Relaxed structures from a DFT study of P substituting for Si at the coincidence interface of tetragonal MoSi2(110) with β-Si3N4(0001)

They can include metastable forms and reference structures, such as a clean host or a free molecule. Learned potentials proposed many of the starting structures, and made any amorphous part.

A slab (Mo18N32PSi59), relaxed in r2SCAN with the first 23 atoms held:
110
Lattice="6.7653 3.9183 0 -6.7868 3.9183 0 0 0 36.77" pbc="T T F"
N -0.237 2.461 15.292
N -4.623 2.764 15.269
Si 3.913 4.116 15.349
N -2.154 6.42 15.278
Si 1.504 2.248 15.356
Si 1.093 5.274 15.412
N 2.167 3.876 15.477
N 2.047 1.276 16.677
Si -4.085 3.576 16.692
N 4.467 5.071 16.654
Si -1.153 2.476 16.771
N -2.33 3.887 16.775
N 0.05 5.395 16.824
Si -1.728 5.633 16.766
Si 1.743 1.267 18.424
Si 4.189 4.919 18.395
Si -0.14 4.968 18.615
Si -2.494 3.752 18.793
Mo 1.912 6.416 18.927
Mo -0.333 2.449 19.139
Si 2.005 3.74 19.099
Si 6.443 3.812 19.066
Mo -2.563 6.351 19.054
N 2.169 3.866 6.498
N -0.301 2.463 6.699
N -4.592 2.794 6.699
N -2.16 6.349 6.703
Si 1.283 2.416 6.935
Si 3.869 3.822 6.935
Si 1.354 5.357 6.941
Si -1.312 2.446 8.045
Si -4.104 3.681 8.044
Si -1.638 5.479 8.047
N 1.977 1.416 8.137
N -2.352 3.869 8.072
N 4.381 4.925 8.137
N 0.143 5.256 8.146
N 2.169 3.866 9.543
Si 1.424 2.24 9.604
N -0.336 2.396 9.563
N -4.633 2.862 9.563
Si 3.951 4.034 9.604
Si 1.13 5.324 9.614
N -2.081 6.351 9.565
N 1.94 1.386 11.024
Si -1.308 2.441 11.001
Si -4.11 3.687 10.997
N -2.351 3.87 11.017
N 4.431 4.909 11.022
N 0.136 5.307 11.04
Si -1.631 5.486 11.003
N -0.31 2.424 12.444
N -4.625 2.834 12.44
N -2.108 6.364 12.444
Si 1.454 2.251 12.467
N 2.172 3.87 12.489
Si 3.937 4.058 12.465
Si 1.123 5.301 12.49
N 1.958 1.383 13.893
Si -1.289 2.448 13.892
Si -4.109 3.679 13.871
N -2.347 3.876 13.938
N 4.435 4.931 13.885
N 0.124 5.307 13.933
Si -1.637 5.502 13.889
Si -3.729 3.093 21.123
Si -1.468 1.788 21.249
Si 3.067 1.776 21.204
Si 5.295 3.088 21.204
Si 0.797 5.721 21.198
Mo 0.806 0.471 21.297
Si 0.803 3.095 21.254
Mo -1.463 4.399 21.283
Mo 3.044 4.416 21.302
Si 1.929 1.133 23.494
Mo -0.327 2.436 23.539
Mo 4.189 2.446 23.528
Si -2.579 3.756 23.453
Si 1.94 3.76 23.471
Si 6.457 3.752 23.463
Si -0.346 5.049 23.477
Si 4.177 5.054 23.509
Mo 1.922 6.366 23.526
Si 3.077 1.798 25.727
Si -3.713 3.086 25.739
Mo 0.822 0.492 25.803
Si -1.442 1.794 25.763
Si 0.795 3.106 25.751
Si 5.312 3.09 25.754
Mo -1.462 4.404 25.776
Mo 3.056 4.4 25.781
Si 0.802 5.718 25.75
P 1.893 1.111 28.038
Mo -0.301 2.431 28.011
Mo 4.165 2.427 28.011
Si -2.559 3.741 28.046
Si 6.413 3.73 28.035
Si 1.935 3.779 28.049
Si -0.353 5.043 28.041
Si 4.164 5.045 28.044
Mo 1.924 6.39 28.008
Mo 0.828 0.494 30.134
Mo -1.461 4.4 30.189
Mo 3.054 4.403 30.189
Si -1.412 1.808 30.293
Si 3.108 1.823 30.331
Si -3.729 3.066 30.306
Si 0.775 3.088 30.309
Si 5.291 3.074 30.286
Si 0.824 5.746 30.288
